First-principles data

K₅AuP₂ (space group P6₃/mmc, #194); HSE06; theoretical smallest direct gap 1.29 eV; theoretical SOC-corrected band gap 1.23 eV; theoretical minimum direct band gap with spin-orbit coupling 1.23 eV
LaAuZn₂Ga (space group Imm2, #44); r²SCAN; density of states at the Fermi level 0.55 per eV per atom
Sr₂Pd₂Cu (space group Immm, #71); r²SCAN; G 25.6 GPa; Young's modulus of elasticity 67.1 GPa; Poisson's ratio ν 0.31; D_calc 6.48 g cm⁻³; bulk modulus 59.5 GPa; elastic anisotropy index Aᵁ 0.64
V₂Te₃ (space group C2/m, #12); r²SCAN+rVV10; mean Bader basin volume V_Bader of V 12.3 Å^3; mean Bader basin volume V_Bader of Te 32.3 Å^3
BaAg₂Te₂ (space group Pnma, #62); r²SCAN+rVV10; main component Vzz of the EFG tensor at Ba -4.45 ×10²¹ V/m²; (Vxx − Vyy)/Vzz at the Ba site 0.55; magnitude of the Ba quadrupole coupling constant 25.4 MHz; highest nuclear quadrupole resonance frequency of barium 13.3 MHz
Y₂Mo₂Ge₂C (space group C2/m, #12); r²SCAN; bulk modulus K 137 GPa
Pd₇SnGe₂ (space group I4/mmm, #139); r²SCAN; main component Vzz of the EFG tensor at Sn -2.55 ×10²¹ V/m²; (Vxx − Vyy)/Vzz at the Sn site 0.00; main component Vzz of the EFG tensor at Ge -1.26 ×10²¹ V/m²; (Vxx − Vyy)/Vzz at the Ge site 0.00; magnitude of the Ge quadrupole coupling constant 5.97 MHz; highest nuclear quadrupole resonance frequency of germanium 0.994 MHz
BiRhTe (space group P2₁/c, #14); r²SCAN; theoretical energy gap 0.00 eV
Cs₂AgH₃ (space group C2/c, #15); r²SCAN; bulk modulus K 11 GPa
Cs₂K₃CuSb₂ (space group R-3m, #166); r²SCAN+rVV10; heat of formation -0.50 eV atom⁻¹
AgScSnS₃ (space group Pnma, #62); r²SCAN + SOC; spin-orbit-induced spin splitting in the valence band 0.00 meV; k-linear spin-splitting coefficient of the valence band 0.00 eV Å; conduction-electron spin splitting 0.00 meV; spin-splitting coefficient αCB 0.00 eV Å
La₄MgGe₂ (space group Cc, #9); r²SCAN; lanthanum 5d occupation number per atom 2.3; occupied La 5d band center relative to the Fermi level -1.46 eV; lanthanum 4f occupation number per atom 0.1; occupied La 4f band center relative to the Fermi level -1.15 eV; germanium 4s occupation number per atom 1.4; occupied Ge 4s band center relative to the Fermi level -7.94 eV
RbAg2Br4 (space group P42/mmc); r²SCAN+rVV10; avg. Bader charge (Rb) 0.84 e; avg. Bader charge (Ag) 0.57 e; avg. Bader charge (Br) -0.50 e
CdZn3Se4 (space group P-4m2); r²SCAN+rVV10; cadmium 4d occupation number per atom 10; normalized first moment of the occupied Cd 4d projected density of states about the VBM -8.03 eV; zinc 3d occupation number per atom 10; normalized first moment of the occupied Zn 3d projected density of states about the VBM -6.42 eV; selenium 4p occupation number per atom 5.2; normalized first moment of the occupied Se 4p projected density of states about the VBM -2.44 eV
K₂MgH₂F₂ (space group I4/mmm, #139); HSE06; theoretical energy gap 4.64 eV
SrNi2GeAs (space group I4mm); r²SCAN; main component Vzz of the EFG tensor at Sr -1.71 ×10²¹ V/m²; (Vxx − Vyy)/Vzz at the Sr site 0.00; magnitude of the Sr quadrupole coupling constant 12.6 MHz; highest nuclear quadrupole resonance frequency of strontium 2.10 MHz; main component Vzz of the EFG tensor at Ni -1.17 ×10²¹ V/m²; (Vxx − Vyy)/Vzz at the Ni site 0.64
La₂Pt₃ (space group Immm, #71); r²SCAN; heat of formation -1.18 eV atom⁻¹
Zn₇Al₂ (space group P-31m, #162); r²SCAN; optical absorption per unit volume of a small spherical particle in water between 400 and 700 nm 6.4 μm²/μm³; optical absorption per unit volume of a small spherical particle in water between 700 and 1350 nm 0.50 μm²/μm³
C₃₆H₂₆Cl₂N₂O₈ (space group P-1, #2); r²SCAN+rVV10; avg. Bader charge (C) 0.24 e; avg. Bader charge (H) 0.18 e; avg. Bader charge (O) -1.25 e; avg. Bader charge (N) -1.38 e; avg. Bader charge (Cl) -0.26 e
Ti2NiAs (space group P21/m); r²SCAN; titanium 3d occupation number per atom 3.0; occupied Ti 3d band center relative to the Fermi level -1.89 eV; nickel 3d occupation number per atom 8.8; occupied Ni 3d band center relative to the Fermi level -2.58 eV; arsenic 4s occupation number per atom 1.6; occupied As 4s band center relative to the Fermi level -12.33 eV
La3N2Se (space group P-3m1); r²SCAN; bulk modulus K 105 GPa
NaNiIrF₆ (space group P-31c, #163); r²SCAN+U; mean atomic volume 12.9 Å3/atom
ScHf₂Pd₂ (space group P4/mbm, #127); r²SCAN; real permittivity ε′ at 633 nm -6.7; imaginary part of the dielectric function at 633 nm 21
Sr2ZnSbAs (space group Cmc21); r²SCAN+rVV10 shifted to the HSE06 gap; theoretical optical absorption onset relative to Eg 1.13 eV; threshold energy for direct absorption of 10 per micrometer 2.15 eV; direct absorption coefficient at 589 nm 9.3 per μm; η_max of an ideal 0.5 μm thick solar cell (direct transitions only) 7.5 %
ordered Rb₁.₅Na₀.₅IrO₄ (space group C2/m, #12), 193Ir Mössbauer spectrum; r²SCAN; iridium isomer shift referenced to metallic iridium 2.08 mm/s
Mg₂Au₄ZnSn (space group R-3m, #166); r²SCAN; free-carrier plasma frequency 6.71 eV; square root of the mean-square Fermi velocity 11.0 ×10⁵ m/s; electrical resistivity times electron MFP 12.4 ×10⁻¹⁶ Ω m²; lowest Drude plasma frequency 6.55 eV; Drude plasma energy (maximum over directions) 6.80 eV; ρ × λ (best axis) 12.2 ×10⁻¹⁶ Ω m²
Y₄PtTe₂Se (space group P2/m, #10); r²SCAN+rVV10; tellurium 5p occupation number per atom 4.6; occupied Te 5p band center relative to the Fermi level -3.89 eV; selenium 4p occupation number per atom 4.6; occupied Se 4p band center relative to the Fermi level -4.82 eV
Mn₆CoRu (space group Cmmm, #65); r²SCAN; real permittivity ε′ at 633 nm 9.1; imaginary part of the dielectric function at 633 nm 28
TiWCrMn (space group F-43m, #216); r²SCAN; unscreened Drude plasma energy 5.02 eV; energy of the lowest plasmon mode 10.90 eV; percentage of solar radiation absorbed by an opaque slab 41 %; T_vis of a 10 nm film 11 %; mean imaginary part of the interband dielectric function from 800 to 2500 nm 27
CrMn₂Rh₉ (space group P4/mmm, #123); r²SCAN; mean Bader basin volume V_Bader of Cr 9.4 Å^3; mean Bader basin volume V_Bader of Mn 9.9 Å^3; mean Bader basin volume V_Bader of Rh 15.0 Å^3
Ba₂Mg₄AgGe₃ (space group P-4m2, #115); r²SCAN; L* (CIELAB colour) 70; a* 4; CIELAB b* -8; chroma C* 9
Cr₂Rh₉Zn (space group P4/mmm, #123); r²SCAN; mean atomic volume 13.6 Å3/atom